First-principles data

Task: estimate the revPBE+D3(BJ) result for AlB$_2$N$_3$ in P$\bar{6}$m2, hexagonal.
Answer: mean density of states in a window of roughly ±0.4 eV centred on E$_F$ 0.082 states/eV per atom

Task: estimate the r2SCAN+D3(BJ) result for Mo3ReS8 in Pmm2.
Answer: mean density of states in a window of roughly ±0.4 eV centred on E$_F$ 0.233 states/eV per atom

Task: estimate the DFT-LDA result for orthorhombic YBa$_2$Cu$_3$O$_7$ (-3% biaxial strain in the (010) plane).
Answer: mean density of states in a window of roughly ±0.4 eV centred on E$_F$ 0.357 states/eV per atom

Q: What does optB88-vdW give for HfNbTi2O8 in Cmm2 (at 2.5 GPa) (remark: doubtful)?
A: The mean density of states in a window of roughly ±0.4 eV centred on E$_F$ is 0.343 states/eV per atom and the degree of spin polarisation around E$_F$ is 37.88 %.

Task: estimate the rev-vdW-DF2 result for Hf$_2$ZrNbO$_8$ in P$\bar{4}$m2, tetragonal (-1% biaxial strain in the (110) plane) (remark: doubtful).
Answer: mean density of states in a window of roughly ±0.4 eV centred on E$_F$ 0.259 states/eV per atom

Q: What does DFT (PBE) give for VW$_2$MoSi$_8$ in Cmmm, orthorhombic (remark: doubtful: the average over energy may be far from the value at the Fermi level itself, and can even change the other way)?
A: The mean density of states in a window of roughly ±0.4 eV centred on E$_F$ is 0.251 states/eV per atom.

Task: estimate the DFT-LDA result for W3MoSe3Te5 in Pm (+1.6% uniaxial strain along [010], other dimensions held).
Answer: mean density of states in a window of roughly ±0.4 eV centred on E$_F$ 0.288 states/eV per atom

Task: estimate the DFT (PBE) result for ZrNb4TaN6 in P3m1.
Answer: mean density of states in a window of roughly ±0.4 eV centred on E$_F$ 0.417 states/eV per atom

Q: What does rSCAN give for TiV$_3$O$_8$ in P2/m, monoclinic (+1% biaxial strain in the (001) plane, other dimensions held)?
A: The mean density of states in a window of roughly ±0.4 eV centred on E$_F$ is 0.416 states/eV per atom, the degree of spin polarisation around E$_F$ is 99.71 % and the highest spin magnetic moment among all atomic sites is 1.317 Bohr magnetons.

Q: What does MS2 give for TaMo$_3$S$_5$Te$_3$ in Pm, monoclinic (+1.6% uniaxial strain along [100])?
A: The mean density of states in a window of roughly ±0.4 eV centred on E$_F$ is 0.295 states/eV per atom.

Q: What does r2SCAN meta-GGA give for GeInSb$_3$Te$_7$ in P3m1, trigonal?
A: The mean density of states in a window of roughly ±0.4 eV centred on E$_F$ is 0.152 states/eV per atom.

Task: estimate the DFT (PBE) result for LaPt2B in P6222 (+4.5% biaxial strain in the (0001) plane).
Answer: mean density of states in a window of roughly ±0.4 eV centred on E$_F$ 0.387 states/eV per atom, total energy per atom referenced to zero strain 28.20 meV atom⁻¹ and average in-plane normal stress (+ tensile, − compressive) 5.116 GPa

Q: What does TPSS give for TaVN$_2$ in P$\bar{6}$, hexagonal (remark: doubtful)?
A: The mean density of states in a window of roughly ±0.4 eV centred on E$_F$ is 0.244 states/eV per atom.

Task: estimate the r2SCAN meta-GGA result for WRe$_2$SnTe$_8$ in Pm, monoclinic (at 8 GPa).
Answer: mean density of states in a window of roughly ±0.4 eV centred on E$_F$ 0.483 states/eV per atom

Q: What does DFT (PBE) give for Ru$_2$Ni$_3$Zn in P4/mmm, tetragonal?
A: The mean density of states in a window of roughly ±0.4 eV centred on E$_F$ is 1.102 states/eV per atom.

Task: estimate the DFT (PBE) result for Pt3Ni4 in Cm (spins alternating (010) planes) (remark: doubtful).
Answer: mean density of states in a window of roughly ±0.4 eV centred on E$_F$ 1.849 states/eV per atom

Q: What does DFT (PBEsol) give for HfTaNbC$_3$ in P3m1, trigonal?
A: The mean density of states in a window of roughly ±0.4 eV centred on E$_F$ is 0.289 states/eV per atom.

Task: estimate the SCAN result for Pd$_8$In$_3$Sn in P$\bar{6}$m2, hexagonal (at 12 GPa).
Answer: mean density of states in a window of roughly ±0.4 eV centred on E$_F$ 0.336 states/eV per atom

Task: estimate the LDA (VWN) result for Mo2CuNiAl8 in P4/mmm.
Answer: mean density of states in a window of roughly ±0.4 eV centred on E$_F$ 0.193 states/eV per atom

Task: estimate the DFT (PBEsol) result for orthorhombic molybdenum digermanide.
Answer: mean density of states in a window of roughly ±0.4 eV centred on E$_F$ 0.145 states/eV per atom

Q: What does DFT (PBE) give for Ge5Si6C5 in Cm (at 4 GPa)?
A: The mean density of states in a window of roughly ±0.4 eV centred on E$_F$ is 0.135 states/eV per atom.

Q: What does DFT (PBE) give for RuW$_2$NbO$_8$ in Cmmm, orthorhombic (+1.5% uniaxial strain along [001]) (remark: doubtful)?
A: The mean density of states in a window of roughly ±0.4 eV centred on E$_F$ is 0.329 states/eV per atom.

Q: What does DFT-LDA give for TaVO4 in P-421m (spins ferromagnetic)?
A: The mean density of states in a window of roughly ±0.4 eV centred on E$_F$ is 0.366 states/eV per atom, the degree of spin polarisation around E$_F$ is 85.42 % and the highest spin magnetic moment among all atomic sites is 1.673 Bohr magnetons.

Task: estimate the rev-vdW-DF2 result for ordered Ta$_{0.5}$Nb$_{0.5}$WSe$_4$ in Pmm2, orthorhombic (-1.6% biaxial strain in the (010) plane).
Answer: mean density of states in a window of roughly ±0.4 eV centred on E$_F$ 0.397 states/eV per atom, total energy per atom referenced to zero strain 7.526 meV atom⁻¹ and average in-plane normal stress (+ tensile, − compressive) -3.493 GPa

Q: What does SCAN give for TiSn$_3$Se$_8$ in C2/m, monoclinic (remark: doubtful)?
A: The mean density of states in a window of roughly ±0.4 eV centred on E$_F$ is 0.169 states/eV per atom.

Task: estimate the PBE+D3(BJ) result for W3VS7Se in P3m1 (-2.4% biaxial strain in the (0001) plane).
Answer: mean density of states in a window of roughly ±0.4 eV centred on E$_F$ 0.211 states/eV per atom, degree of spin polarisation around E$_F$ -12.22 %, highest spin magnetic moment among all atomic sites 0.472 Bohr magnetons, total energy per atom referenced to zero strain 18.68 meV atom⁻¹ and average in-plane normal stress (+ tensile, − compressive) -7.242 GPa

Q: What does DFT (PBEsol) give for ordered PdNi$_3$Ge$_{3.5}$Si$_{0.5}$ in Pm, monoclinic?
A: The mean density of states in a window of roughly ±0.4 eV centred on E$_F$ is 0.302 states/eV per atom.

Task: estimate the DFT (PBE) result for HfV3O8 in Cmmm.
Answer: mean density of states in a window of roughly ±0.4 eV centred on E$_F$ 0.420 states/eV per atom, degree of spin polarisation around E$_F$ 94.22 % and highest spin magnetic moment among all atomic sites 1.051 Bohr magnetons

Q: What does r2SCAN meta-GGA give for Ba$_2$YCu$_3$O$_8$ in P4/mmm, tetragonal (+1.5% biaxial strain in the (100) plane)?
A: The mean density of states in a window of roughly ±0.4 eV centred on E$_F$ is 0.473 states/eV per atom, the total energy per atom referenced to zero strain is 2.891 meV atom⁻¹ and the average in-plane normal stress (+ tensile, − compressive) is 2.720 GPa.

Q: What does LAK give for ordered Ta$_{0.5}$Nb$_{0.5}$Co$_2$ in P$\bar{6}$m2, hexagonal (spins ferromagnetic)?
A: The mean density of states in a window of roughly ±0.4 eV centred on E$_F$ is 0.846 states/eV per atom, the degree of spin polarisation around E$_F$ is -35.17 % and the highest spin magnetic moment among all atomic sites is 1.855 Bohr magnetons.

Q: What does WC give for Hf3ZrSe8 in Cmmm (remark: doubtful)?
A: The mean density of states in a window of roughly ±0.4 eV centred on E$_F$ is 0.362 states/eV per atom.

Task: estimate the DFT (PBE) result for WVO$_4$ in P2/m, monoclinic (+0.75% uniaxial strain along [001]).
Answer: mean density of states in a window of roughly ±0.4 eV centred on E$_F$ 0.467 states/eV per atom, highest spin magnetic moment among all atomic sites 1.310 Bohr magnetons, total energy per atom referenced to zero strain 0.343 meV atom⁻¹ and stress along the uniaxial loading direction (positive for tension) 1.360 GPa